{"formula": "β-gallium oxide", "sg": "C2/m", "case": "defect pair of beryllium on the gallium site and titanium on the gallium site, ground-state configuration in each charge state", "xc": "DD-r²SCAN", "remark": "not checked against measurements", "lowest eigenvalue of the elastic dipole tensor in charge state 0 (positive for lattice expansion) [eV]": -9.5, "intermediate principal elastic dipole component, charge 0 (sign convention: positive = expansive) [eV]": -7.4, "elastic dipole tensor, max. principal value (q = 0, > 0 for expansion) [eV]": -6.0}
{"formula": "monoclinic HfO2", "sg": "P21/c", "case": "Ba on Hf's site next to Ta on Hf's site, in its lowest form at each charge", "xc": "r²SCAN", "remark": "the spin is unsure; the pair may not be bound; the supercell may bias an open shell's anisotropy; not checked against measurements", "minimum eigenvalue of the elastic dipole tensor P(q = -3), electron chemical potential at the VBM (positive for a defect that expands the host) [eV]": 20.3, "middle principal elastic dipole moment at charge -3, Fermi level at VBM (sign convention: positive expands the crystal) [eV]": 26.2, "maximum principal elastic dipole, charge -3, EF − E_VBM = 0 (positive for expansion) [eV]": 40.8}
{"formula": "4H-silicon carbide", "sg": "P6₃mc", "case": "defect pair of arsenic on the silicon site and vanadium on the silicon site, ground-state configuration in each charge state", "xc": "HSE06", "remark": "not checked against measurements", "lowest eigenvalue of the elastic dipole tensor in charge state 0 (positive for lattice expansion) [eV]": 9.1, "intermediate principal elastic dipole component, charge 0 (sign convention: positive = expansive) [eV]": 12.4, "elastic dipole tensor, max. principal value (q = 0, > 0 for expansion) [eV]": 12.7}
{"formula": "cubic BAs", "sg": "F-43m", "case": "Cr on B's site, in its lowest form at each charge", "xc": "r²SCAN", "remark": "not checked against measurements", "minimum eigenvalue of the elastic dipole tensor P(q = -1), electron chemical potential at the VBM (positive for a defect that expands the host) [eV]": 7.1, "middle principal elastic dipole moment at charge -1, Fermi level at VBM (sign convention: positive expands the crystal) [eV]": 18.2, "maximum principal elastic dipole, charge -1, EF − E_VBM = 0 (positive for expansion) [eV]": 18.2}
{"formula": "CuAu-type In₀.₅Ga₀.₅As", "case": "defect pair of carbon on the arsenic site and tellurium on the arsenic site, ordered alloy, lowest-energy configuration for each charge state", "xc": "r²SCAN", "remark": "not checked against measurements", "lowest eigenvalue of the elastic dipole tensor in charge state 0 (positive for lattice expansion) [eV]": -6.9, "intermediate principal elastic dipole component, charge 0 (sign convention: positive = expansive) [eV]": -6.3, "elastic dipole tensor, max. principal value (q = 0, > 0 for expansion) [eV]": -5.4}
{"formula": "rhombohedral lanthanum aluminate", "case": "chromium on the aluminum site, ground-state configuration in each charge state", "xc": "HSE06", "remark": "rough, as the host's stress is far from linear; the supercell may bias an open shell's anisotropy; not checked against measurements", "minimum eigenvalue of the elastic dipole tensor P(q = +2), electron chemical potential at the VBM (positive for a defect that expands the host) [eV]": 0.4, "middle principal elastic dipole moment at charge +2, Fermi level at VBM (sign convention: positive expands the crystal) [eV]": 1.9, "maximum principal elastic dipole, charge +2, EF − E_VBM = 0 (positive for expansion) [eV]": 2.9}
{"formula": "alpha-quartz germanium dioxide", "sg": "P3₁21", "case": "defect pair of fluorine on the oxygen site and yttrium on the germanium site, ground-state configuration in each charge state", "xc": "r²SCAN", "remark": "the supercell may bias an open shell's anisotropy; not checked against measurements", "minimum eigenvalue of the elastic dipole tensor P(q = +1), electron chemical potential at the VBM (positive for a defect that expands the host) [eV]": -4.8, "middle principal elastic dipole moment at charge +1, Fermi level at VBM (sign convention: positive expands the crystal) [eV]": 2.5, "maximum principal elastic dipole, charge +1, EF − E_VBM = 0 (positive for expansion) [eV]": 7.6}
{"formula": "hafnium silicate (HfSiO₄)", "sg": "I4₁/amd", "case": "defect pair of a silicon-on-hafnium antisite defect and hydrogen at an interstitial site, ground-state configuration in each charge state", "xc": "HSE06", "remark": "not checked against measurements", "minimum eigenvalue of the elastic dipole tensor P(q = +1), electron chemical potential at the VBM (positive for a defect that expands the host) [eV]": -19.4, "middle principal elastic dipole moment at charge +1, Fermi level at VBM (sign convention: positive expands the crystal) [eV]": -8.4, "maximum principal elastic dipole, charge +1, EF − E_VBM = 0 (positive for expansion) [eV]": 11.6}
{"formula": "ordered Hf₀.₅Zr₀.₅O₂", "sg": "Pc", "case": "defect pair of strontium on the hafnium site and tantalum on the hafnium site, ordered alloy, lowest-energy configuration for each charge state", "xc": "DD-r²SCAN", "remark": "the spin is unsure; the pair may not be bound; not checked against measurements", "minimum eigenvalue of the elastic dipole tensor P(q = -3), electron chemical potential at the VBM (positive for a defect that expands the host) [eV]": 12.8, "middle principal elastic dipole moment at charge -3, Fermi level at VBM (sign convention: positive expands the crystal) [eV]": 20.8, "maximum principal elastic dipole, charge -3, EF − E_VBM = 0 (positive for expansion) [eV]": 34.2}
{"formula": "β-silicon nitride", "sg": "P6₃/m", "case": "defect pair of boron on the silicon site and titanium on the silicon site, ground-state configuration in each charge state", "xc": "DD-r²SCAN", "remark": "the supercell may bias an open shell's anisotropy; not checked against measurements", "lowest eigenvalue of the elastic dipole tensor in charge state 0 (positive for lattice expansion) [eV]": -3.3, "intermediate principal elastic dipole component, charge 0 (sign convention: positive = expansive) [eV]": -2.4, "elastic dipole tensor, max. principal value (q = 0, > 0 for expansion) [eV]": 5.1}
{"formula": "rock salt magnesium oxide", "case": "defect pair of boron on the magnesium site and titanium on the magnesium site, ground-state configuration in each charge state", "xc": "DD-r²SCAN", "remark": "the supercell may bias an open shell's anisotropy; not checked against measurements", "minimum eigenvalue of the elastic dipole tensor P(q = +2), electron chemical potential at the VBM (positive for a defect that expands the host) [eV]": 3.2, "middle principal elastic dipole moment at charge +2, Fermi level at VBM (sign convention: positive expands the crystal) [eV]": 4.5, "maximum principal elastic dipole, charge +2, EF − E_VBM = 0 (positive for expansion) [eV]": 10.6}
{"formula": "wurtzite aluminum nitride", "case": "defect pair of carbon on the nitrogen site and zinc on the aluminum site, ground-state configuration in each charge state", "xc": "HSE06", "remark": "the pair may not be bound; not checked against measurements", "minimum eigenvalue of the elastic dipole tensor P(q = -2), electron chemical potential at the VBM (positive for a defect that expands the host) [eV]": -2.4, "middle principal elastic dipole moment at charge -2, Fermi level at VBM (sign convention: positive expands the crystal) [eV]": 20.3, "maximum principal elastic dipole, charge -2, EF − E_VBM = 0 (positive for expansion) [eV]": 20.3}
{"formula": "cubic diamond (carbon)", "case": "defect pair of a substitutional nitrogen impurity and a substitutional sulfur impurity, ground-state configuration in each charge state", "xc": "DD-r²SCAN", "minimum eigenvalue of the elastic dipole tensor P(q = +1), electron chemical potential at the VBM (positive for a defect that expands the host) [eV]": 16.5, "middle principal elastic dipole moment at charge +1, Fermi level at VBM (sign convention: positive expands the crystal) [eV]": 16.5, "maximum principal elastic dipole, charge +1, EF − E_VBM = 0 (positive for expansion) [eV]": 49.2}
{"formula": "hexagonal lanthanum oxide", "sg": "P3̄m1", "case": "defect pair of fluorine on the oxygen site and strontium on the lanthanum site, ground-state configuration in each charge state", "xc": "DD-r²SCAN", "remark": "the pair may not be bound; not checked against measurements", "minimum eigenvalue of the elastic dipole tensor P(q = -2), electron chemical potential at the VBM (positive for a defect that expands the host) [eV]": 2.2, "middle principal elastic dipole moment at charge -2, Fermi level at VBM (sign convention: positive expands the crystal) [eV]": 8.5, "maximum principal elastic dipole, charge -2, EF − E_VBM = 0 (positive for expansion) [eV]": 9.3}
{"formula": "B1 titanium carbide", "case": "beryllium on the titanium site", "xc": "r²SCAN", "remark": "not checked against measurements", "P_min, lowest principal value of the elastic dipole tensor Pij (P > 0 for expansion) [eV]": -2.7, "intermediate principal elastic dipole component (sign convention: positive = expansive) [eV]": -2.7, "maximum eigenvalue of the elastic dipole tensor Pij (positive = expansive) [eV]": -0.3}
{"formula": "anatase TiO2", "sg": "I41/amd", "case": "N on O's site next to Y on Ti's site, in its lowest form at each charge", "xc": "HSE06", "remark": "the pair may not be bound; not checked against measurements", "minimum eigenvalue of the elastic dipole tensor P(q = -2), electron chemical potential at the VBM (positive for a defect that expands the host) [eV]": 20.7, "middle principal elastic dipole moment at charge -2, Fermi level at VBM (sign convention: positive expands the crystal) [eV]": 26.6, "maximum principal elastic dipole, charge -2, EF − E_VBM = 0 (positive for expansion) [eV]": 29.5}
{"formula": "cubic yttrium oxide", "sg": "Ia3̄", "case": "antimony on the yttrium site, ground-state configuration in each charge state", "xc": "DD-r²SCAN", "remark": "not checked against measurements", "minimum eigenvalue of the elastic dipole tensor P(q = -2), electron chemical potential at the VBM (positive for a defect that expands the host) [eV]": 10.8, "middle principal elastic dipole moment at charge -2, Fermi level at VBM (sign convention: positive expands the crystal) [eV]": 15.2, "maximum principal elastic dipole, charge -2, EF − E_VBM = 0 (positive for expansion) [eV]": 15.7}
{"formula": "alpha-quartz SiO2", "sg": "P3221", "case": "C on O's site next to S on O's site, in its lowest form at each charge", "xc": "r²SCAN", "remark": "not checked against measurements", "lowest eigenvalue of the elastic dipole tensor in charge state 0 (positive for lattice expansion) [eV]": -2.6, "intermediate principal elastic dipole component, charge 0 (sign convention: positive = expansive) [eV]": 6.1, "elastic dipole tensor, max. principal value (q = 0, > 0 for expansion) [eV]": 7.7}
{"formula": "diamond cubic silicon", "sg": "Fd3̄m", "case": "defect pair of a substitutional platinum impurity and lithium at an interstitial site, ground-state configuration in each charge state", "xc": "DD-r²SCAN", "remark": "the spin is unsure", "lowest eigenvalue of the elastic dipole tensor in charge state 0 (positive for lattice expansion) [eV]": -3.9, "intermediate principal elastic dipole component, charge 0 (sign convention: positive = expansive) [eV]": 2.2, "elastic dipole tensor, max. principal value (q = 0, > 0 for expansion) [eV]": 9.9}
{"formula": "wurtzite GaN", "sg": "P63mc", "case": "Cd on Ga's site next to interstitial Li, in its lowest form at each charge", "xc": "HSE06", "remark": "not checked against measurements", "lowest eigenvalue of the elastic dipole tensor in charge state 0 (positive for lattice expansion) [eV]": 14.8, "intermediate principal elastic dipole component, charge 0 (sign convention: positive = expansive) [eV]": 15.6, "elastic dipole tensor, max. principal value (q = 0, > 0 for expansion) [eV]": 16.2}
{"formula": "zinc blende gallium phosphide", "case": "antimony at an interstitial site, at the lowest point of the migration energy curve", "xc": "PBEsol", "remark": "a rival form or path lies close; not checked against measurements", "minimum eigenvalue of the elastic dipole tensor P(q = -1), electron chemical potential at the VBM (positive for a defect that expands the host) [eV]": 14.2, "middle principal elastic dipole moment at charge -1, Fermi level at VBM (sign convention: positive expands the crystal) [eV]": 17.2, "maximum principal elastic dipole, charge -1, EF − E_VBM = 0 (positive for expansion) [eV]": 23.8}
{"formula": "tetragonal rutile tin dioxide", "case": "zirconium at an interstitial site, at the lowest point of the migration energy curve", "xc": "PBEsol", "remark": "not checked against measurements", "minimum eigenvalue of the elastic dipole tensor P(q = +4), electron chemical potential at the VBM (positive for a defect that expands the host) [eV]": 12.9, "middle principal elastic dipole moment at charge +4, Fermi level at VBM (sign convention: positive expands the crystal) [eV]": 18.7, "maximum principal elastic dipole, charge +4, EF − E_VBM = 0 (positive for expansion) [eV]": 26.6}
{"formula": "theta-alumina", "sg": "C2/m", "case": "defect pair of gallium on the aluminum site and hafnium on the aluminum site, ground-state configuration in each charge state", "xc": "r²SCAN", "remark": "not checked against measurements", "minimum eigenvalue of the elastic dipole tensor P(q = +1), electron chemical potential at the VBM (positive for a defect that expands the host) [eV]": 14.4, "middle principal elastic dipole moment at charge +1, Fermi level at VBM (sign convention: positive expands the crystal) [eV]": 16.8, "maximum principal elastic dipole, charge +1, EF − E_VBM = 0 (positive for expansion) [eV]": 18.9}
{"formula": "diamond-cubic germanium", "sg": "Fd3̄m", "case": "defect pair of a substitutional indium impurity and lithium at an interstitial site, ground-state configuration in each charge state", "xc": "r²SCAN", "lowest eigenvalue of the elastic dipole tensor in charge state 0 (positive for lattice expansion) [eV]": 7.5, "intermediate principal elastic dipole component, charge 0 (sign convention: positive = expansive) [eV]": 7.5, "elastic dipole tensor, max. principal value (q = 0, > 0 for expansion) [eV]": 9.3}
{"formula": "zircon-type ZrSiO₄", "case": "aluminum at an interstitial site, at the lowest point of the migration energy curve", "xc": "r²SCAN", "remark": "not checked against measurements", "minimum eigenvalue of the elastic dipole tensor P(q = +3), electron chemical potential at the VBM (positive for a defect that expands the host) [eV]": 7.4, "middle principal elastic dipole moment at charge +3, Fermi level at VBM (sign convention: positive expands the crystal) [eV]": 9.9, "maximum principal elastic dipole, charge +3, EF − E_VBM = 0 (positive for expansion) [eV]": 19.0}
{"formula": "monoclinic zirconia", "case": "defect pair of calcium on the zirconium site and titanium on the zirconium site, ground-state configuration in each charge state", "xc": "HSE06", "remark": "not checked against measurements", "minimum eigenvalue of the elastic dipole tensor P(q = -2), electron chemical potential at the VBM (positive for a defect that expands the host) [eV]": -1.1, "middle principal elastic dipole moment at charge -2, Fermi level at VBM (sign convention: positive expands the crystal) [eV]": 2.2, "maximum principal elastic dipole, charge -2, EF − E_VBM = 0 (positive for expansion) [eV]": 13.4}
{"formula": "cubic boron nitride", "case": "defect pair of carbon on the nitrogen site and magnesium on the boron site, ground-state configuration in each charge state", "xc": "HSE06", "remark": "not checked against measurements", "minimum eigenvalue of the elastic dipole tensor P(q = +1), electron chemical potential at the VBM (positive for a defect that expands the host) [eV]": 17.6, "middle principal elastic dipole moment at charge +1, Fermi level at VBM (sign convention: positive expands the crystal) [eV]": 28.9, "maximum principal elastic dipole, charge +1, EF − E_VBM = 0 (positive for expansion) [eV]": 42.1}
{"formula": "rock-salt TaC", "sg": "Fm-3m", "case": "N on C's site next to a vacancy of C, in the lowest form on its migration path", "xc": "RPBE", "remark": "a rival form or path lies close; not checked against measurements", "P_min, lowest principal value of the elastic dipole tensor Pij (P > 0 for expansion) [eV]": -4.4, "intermediate principal elastic dipole component (sign convention: positive = expansive) [eV]": -4.2, "maximum eigenvalue of the elastic dipole tensor Pij (positive = expansive) [eV]": -4.0}